First-principles data

| compound | space group | functional | result |
|---|---|---|---|
| MnNi4Ga | C2/m | DFT-r2SCAN | bulk resistivity times mean free path along the axis where the product is largest 23.1 ×10⁻¹⁶ Ω m² |
| Na2Cd2F7 | Cmmm | DFT-r2SCAN | bulk resistivity times mean free path along the axis where the product is largest 61.5 ×10⁻¹⁶ Ω m²; degree of transport spin polarisation -100 % |
| La2AlGe3 | Imm2 | DFT-r2SCAN | bulk resistivity times mean free path along the axis where the product is largest 29.2 ×10⁻¹⁶ Ω m² |
| SrLa2Pd4Ge4 | Immm | DFT-r2SCAN | bulk resistivity times mean free path along the axis where the product is largest 27.4 ×10⁻¹⁶ Ω m² |
| LaTiGe3 | P6_3/mmc | DFT-r2SCAN | bulk resistivity times mean free path along the axis where the product is largest 36.7 ×10⁻¹⁶ Ω m² |
| La2PdPtSb2 | P3m1 | r²SCAN+rVV10 | bulk resistivity times mean free path along the axis where the product is largest 295 ×10⁻¹⁶ Ω m² |
| Fr2AlTe3O12 | R-3m | DFT-r2SCAN | bulk resistivity times mean free path along the axis where the product is largest 125 ×10⁻¹⁶ Ω m²; degree of transport spin polarisation -100 % |
| BaZn2Sn2 | I4/mmm | DFT-r2SCAN | bulk resistivity times mean free path along the axis where the product is largest 52.1 ×10⁻¹⁶ Ω m² |
| Ca5RhPd2 | Pbam | DFT-r2SCAN | bulk resistivity times mean free path along the axis where the product is largest 30.3 ×10⁻¹⁶ Ω m² |
| SrNiIn3 | I4mm | DFT-r2SCAN | bulk resistivity times mean free path along the axis where the product is largest 15.0 ×10⁻¹⁶ Ω m² |
| Sr2Pd12Ge7 | P-6 | DFT-r2SCAN | bulk resistivity times mean free path along the axis where the product is largest 29.2 ×10⁻¹⁶ Ω m² |
| CaGeSi | R-3m | DFT-r2SCAN | bulk resistivity times mean free path along the axis where the product is largest 74.7 ×10⁻¹⁶ Ω m² |